Compound, Space group, Functional, Result
In2IrLa3, Cmmm, r²SCAN, ε_2 at 0.5 eV excluding the intraband (Drude) term 55; ε_2 at 0.75 eV excluding the intraband (Drude) term 36; ε_2 at 1 eV excluding the intraband (Drude) term 31; ε_2 at 1.25 eV excluding the intraband (Drude) term 25; ε_2 at 1.5 eV excluding the intraband (Drude) term 24; ε_2 at 2 eV excluding the intraband (Drude) term 22
La6SnAs2Se3, C2/m, r2SCAN+rVV10, ε_2 at 0.5 eV excluding the intraband (Drude) term 6.5; ε_2 at 0.75 eV excluding the intraband (Drude) term 3.4; ε_2 at 1 eV excluding the intraband (Drude) term 3.6; ε_2 at 1.25 eV excluding the intraband (Drude) term 5.4; ε_2 at 1.5 eV excluding the intraband (Drude) term 6.2; ε_2 at 2 eV excluding the intraband (Drude) term 4.8
Ga8Mg2Ni, P4/mmm, r²SCAN, ε_2 at 0.5 eV excluding the intraband (Drude) term 189; ε_2 at 0.75 eV excluding the intraband (Drude) term 106; ε_2 at 1 eV excluding the intraband (Drude) term 63; ε_2 at 1.25 eV excluding the intraband (Drude) term 47; ε_2 at 1.5 eV excluding the intraband (Drude) term 37; ε_2 at 2 eV excluding the intraband (Drude) term 28
AgRhY3, C2/m, r²SCAN, ε_2 at 3 eV excluding the intraband (Drude) term 10; ε_2 at 5 eV excluding the intraband (Drude) term 6.0
Al2Pt8Zr, Immm, r²SCAN, ε_2 at 3 eV excluding the intraband (Drude) term 17; ε_2 at 5 eV excluding the intraband (Drude) term 8.8
AgLa2Pd3Zn4, P-4m2, r²SCAN, ε_2 at 3 eV excluding the intraband (Drude) term 8.0; ε_2 at 5 eV excluding the intraband (Drude) term 4.3
La2Y3Ru2, C2/m, r²SCAN, ε_2 at 3 eV excluding the intraband (Drude) term 15; ε_2 at 5 eV excluding the intraband (Drude) term 5.6
CuIrSi2Sr, I-4m2, r²SCAN, ε_2 at 3 eV excluding the intraband (Drude) term 8.9; ε_2 at 5 eV excluding the intraband (Drude) term 6.0
CaGeOSr2, P4/mmm, r²SCAN, ε_2 at 0.5 eV excluding the intraband (Drude) term 6.6; ε_2 at 0.75 eV excluding the intraband (Drude) term 7.1; ε_2 at 1 eV excluding the intraband (Drude) term 7.3; ε_2 at 1.25 eV excluding the intraband (Drude) term 7.8; ε_2 at 1.5 eV excluding the intraband (Drude) term 8.1; ε_2 at 2 eV excluding the intraband (Drude) term 8.9
AgHfSi, P-6m2, r²SCAN, ε_2 at 3 eV excluding the intraband (Drude) term 19; ε_2 at 5 eV excluding the intraband (Drude) term 10
CuAu6Al, Cmmm, r²SCAN, ε_2 at 0.5 eV excluding the intraband (Drude) term 77; ε_2 at 0.75 eV excluding the intraband (Drude) term 66; ε_2 at 1 eV excluding the intraband (Drude) term 43; ε_2 at 1.25 eV excluding the intraband (Drude) term 17; ε_2 at 1.5 eV excluding the intraband (Drude) term 9.4; ε_2 at 2 eV excluding the intraband (Drude) term 10
GaNi, C2/m, r²SCAN, ε_2 at 0.5 eV excluding the intraband (Drude) term 68; ε_2 at 0.75 eV excluding the intraband (Drude) term 45; ε_2 at 1 eV excluding the intraband (Drude) term 29; ε_2 at 1.25 eV excluding the intraband (Drude) term 22; ε_2 at 1.5 eV excluding the intraband (Drude) term 19; ε_2 at 2 eV excluding the intraband (Drude) term 12
AlBaMgSi2, I-4m2, r²SCAN, ε_2 at 0.5 eV excluding the intraband (Drude) term 19; ε_2 at 0.75 eV excluding the intraband (Drude) term 19; ε_2 at 1 eV excluding the intraband (Drude) term 20; ε_2 at 1.25 eV excluding the intraband (Drude) term 13; ε_2 at 1.5 eV excluding the intraband (Drude) term 14; ε_2 at 2 eV excluding the intraband (Drude) term 17
Ge2Mn2U, I4/mmm, r²SCAN, ε_2 at 0.5 eV excluding the intraband (Drude) term 42; ε_2 at 0.75 eV excluding the intraband (Drude) term 29; ε_2 at 1 eV excluding the intraband (Drude) term 29; ε_2 at 1.25 eV excluding the intraband (Drude) term 21; ε_2 at 1.5 eV excluding the intraband (Drude) term 17; ε_2 at 2 eV excluding the intraband (Drude) term 19
ordered Zr0.5Ti0.5Ag2, P4/mmm, r²SCAN, ε_2 at 0.5 eV excluding the intraband (Drude) term 29; ε_2 at 0.75 eV excluding the intraband (Drude) term 27; ε_2 at 1 eV excluding the intraband (Drude) term 36; ε_2 at 1.25 eV excluding the intraband (Drude) term 35; ε_2 at 1.5 eV excluding the intraband (Drude) term 29; ε_2 at 2 eV excluding the intraband (Drude) term 19
AlLa2MgN, P4/mmm, r²SCAN, ε_2 at 0.5 eV excluding the intraband (Drude) term 42; ε_2 at 0.75 eV excluding the intraband (Drude) term 25; ε_2 at 1 eV excluding the intraband (Drude) term 26; ε_2 at 1.25 eV excluding the intraband (Drude) term 19; ε_2 at 1.5 eV excluding the intraband (Drude) term 18; ε_2 at 2 eV excluding the intraband (Drude) term 19